DFT results

| compound | system | functional | remark | result |
|---|---|---|---|---|
| an isolated pair of neutral B and Br atoms | lowest electronic state found, relative to the separate atoms | scalar-relativistic LDA | not checked against measurements | interatomic potential energy U(r) at r = 0.125 Å 8353.7 eV; interatomic potential energy U(r) at r = 0.15 Å 6025.8 eV; interatomic potential energy U(r) at r = 0.2 Å 3443.2 eV; interatomic potential energy U(r) at r = 0.25 Å 2178.9 eV; interatomic potential energy U(r) at r = 0.3 Å 1489.0 eV; interatomic potential energy U(r) at r = 0.35 Å 1055.6 eV |
| isolated neutral B–Tl atom pair | pair energy minus the sum of the isolated-atom energies, lowest state found | scalar-relativistic Hartree-Fock | not checked against measurements | interatomic potential energy U(r) at r = 0.5 Å 677.3 eV; interatomic potential energy U(r) at r = 0.6 Å 392.1 eV; interatomic potential energy U(r) at r = 0.7 Å 230.5 eV |